Computed values

Task: estimate the rSCAN result for Mo3WC4 (No. 25).
Answer: DOS within ~0.2 eV of EF 0.191 states/eV per atom

Q: What does PBE+D3(BJ) give for PtVHfSe6 (No. 156)?
A: The DOS within ~0.2 eV of EF is 0.329 states/eV per atom, the spin polarization near EF is 65.24 % and the maximum local spin moment is 1.354 μB.